Simulation summary

PBE0-D3(BJ)//ωB97X-D3(BJ) gives the gas-phase electron-impact dissociative ionization e + CrCl₂ → CrCl⁺ + Cl + 2e (remark: not checked against measurements) a thermochemical threshold at 0 K of 12.08 eV.
r2SCAN meta-GGA gives an In atom (bonded to 5 O; 2.53 Å from the defect) at an O vacancy holding one H (charge -1; as H on metal; the missing O was bonded to 2 In and 2 Zn; nearest metals Zn at 1.5 Å, In at 2.1 Å, In at 2.2 Å, Zn at 2.4 Å and In at 3.4 Å) in amorphous 2:1:1 indium-gallium-zinc oxide (remark: such values missed their lab check, which had only other elements; a learned potential made the glass; it may ionize in a larger cell; metals trap two of the electrons, and in HSE06 such forms are almost never as stable as charge +1) a ¹¹⁵In NQCC (C_Q) of -197 MHz and an asymmetry parameter of the nuclear quadrupole interaction of 0.54.